[transition-state theory on optB88-vdW//r2SCAN+rVV10] clean Ta(110) surface, HfCl4 adsorbed, supercell area 1.23 nm², p_gas = 10 Pa (remark: not checked against measurements): log₁₀ of the equilibrium fractional surface coverage of the undissociated molecule at 250 °C, reactions excluded = 0.0
[DFT-r2SCAN] amorphous InGaZnO₄ quenched at 3 K/ps, O atom (neighbours Zn at 1.84 Å (which has 4 O), Zn at 1.91 Å (4 O), In at 2.03 Å (5 O); 2.3 Å from the defect) at an O vacancy holding one H (charge -1; as H on metal; the missing O was bonded to 2 In and 1 Zn; nearest metals In at 1.8 Å, In at 1.8 Å, Zn at 2.0 Å, Ga at 3.0 Å and Ga at 3.4 Å) (remark: such values missed their lab check; a learned potential made the glass; metals trap two of the electrons, and in HSE06 such forms are almost never as stable as charge +1): ¹⁷O quadrupolar coupling constant C_Q = 4.76 MHz, electric field gradient asymmetry parameter = 0.38
[r2SCAN+rVV10] m-HfO₂(1̄11)-supported Co_5 cluster (bare support), lowest-lying isomer found, unreacted with the support (remark: this method missed its lab check): energy released per atom on forming the adsorbed cluster from free gas-phase atoms (positive if exothermic) = 3.18 eV, E_frag (3 + 2 atoms, fragments adsorbed) = 1.49 eV
[ωB97M-V/SMD//B3LYP-D4] aqueous cleavage of the In-O bond of In(OH)2(H2O)-OSn(OH)3 (a cluster model of an oxide of In, Ga, Zn or Sn, such as IGZO or ITO) by H2O2 (keeping its O-O bond), 3 additional explicit water molecules, 1 M etchant, pathway in which the metal first binds the incoming group (remark: this method missed its lab check; includes the metal's uptake of water; the metal may hold too few waters; forms with a further bridge, which can be much lower, were left out): free energy of the pre-reaction complex with respect to the isolated reactants at 25 °C = -64.7 kJ/mol, relative Gibbs energy of TS1 (In-O formation, 25 °C, separated reactants taken as zero) = -58.2 kJ/mol, ΔG of the first intermediate (bond unbroken, new non-aqua ligand on the metal) vs. separated reactants at 25 °C = -69.6 kJ/mol, ΔG(separated reactants → TS2) at 25 °C with 2 H transfers in TS2 = -56.6 kJ/mol, Gibbs free energy of the second intermediate (bond intact, new non-water ligand on the metal) relative to the separated reactants at 25 °C = -77.2 kJ/mol, Gibbs free energy of TS3 (In-O bond cleavage) relative to the separated reactants at 25 °C = -35.6 kJ/mol
[r2SCAN on HSE06 geometries] α-quartz SiO2 (P3221), As on Si's site next to a vacancy of Si, charge 0, spin 1/2, about C1 symmetry: summed spin population Σρ(As) = 0.00 electrons, summed spin population Σρ(O) = 0.99 electrons, summed spin population Σρ(Si) = 0.01 electrons
[transition-state theory on optB88-vdW//r2SCAN+rVV10] OH-terminated amorphous Al₂O₃ (7.2 OH nm⁻²), reaction O-H* + HfCl4 → O-HfCl3* + HCl at a full inhibitor layer of aniline (bound by aniline + OH* → C6H6N* + H2O; 4.5 per nm²), supercell area 1.11 nm², p_gas = 10 Pa (remark: not checked against measurements; from a constrained structure, not a true saddle; one patch of a glass that a learned potential made; other bonds change too; the slab has a lower form; with estimated vibrations): log10(k/s⁻¹) from the adsorbed state at 250 °C = -36.4
[r2SCAN-D4/SMD//B3LYP-D4] reaction of the F⁻ anion with Sn(OH)₃–OSn(OH)₃ (model compound for SnO₂) that cleaves the Sn–O linkage in water, 1 M etchant, 4 extra explicit solvent waters, competing path to the lowest found, bond from metal to incoming group forms first (remark: this method missed its lab check; the metal has fewer neighbors than in many solids, so may react far more easily than its film; the metal may hold too few waters; ωB97M-V's barriers on metals are below measured ones; forms with a further bridge, which can be much lower, were left out): maximum Gibbs energy rise from the reactants or any minimum to a later transition state at 25 °C = 50.9 kJ/mol
[DFT-PBEsol] Al (Fm-3m), (100) surface, unreconstructed (remark: not checked against measurements): work function = 4.3 eV [observed: work function = 4.3 eV (single crystal, (100) face, photoelectric threshold)]
[DFT (LDA)] non-polar orthorhombic (Pbcn) HfO2 with Sc on 6.25% of the cation sites and Ta on 6.25% of the cation sites, stress-free, one quasi-random Hf28Sc2Ta2O64 cell (remark: not checked against measurements): pseudocubic short-axis length = 4.864 Å, pseudocubic lattice parameter bpc, with apc ≤ bpc ≤ cpc = 5.141 Å, longest cell edge in the pseudocubic setting = 5.643 Å
[ωB97M-V//ωB97X-D3(BJ)] gaseous MnBr(CO), name: bromo(carbonyl)manganese (remark: spin-contaminated; the ion may have a lower form): anion relaxation energy (E_relaxed − E_neutral geometry) = 0.08 eV
[rev-vdW-DF2] Al-terminated Al₃Ti(110) surface with adsorbed Al(CH₃CH(CH₂)CH₃)Cl: minimum bond length from adsorbed-species aluminum to surface titanium = 2.68 Å, shortest Al(adsorbate)–Al(surface) bond length = 2.83 Å, minimum bond length from adsorbed-species chlorine to surface aluminum = 2.40 Å, intramolecular Al–C bond length of the adsorbed species = 1.99 Å, longest carbon-carbon bond length in the adsorbate = 1.54 Å, intramolecular Al–Cl bond length of the adsorbed species = 2.38 Å
[harmonic transition-state theory on RPBE//rev-vdW-DF2] elementary step CN* -> C* + N* on the Ru(101̄1) surface: log10 of the forward rate coefficient in s⁻¹ at 200 °C = 0.0, log10 of the forward rate coefficient in s⁻¹ at 300 °C = 2.3, log10 of the forward rate coefficient in s⁻¹ at 400 °C = 3.9, log10 of the reverse rate coefficient in s⁻¹ per surface site at 300 °C, for unit coverages of the reacting species = -4.9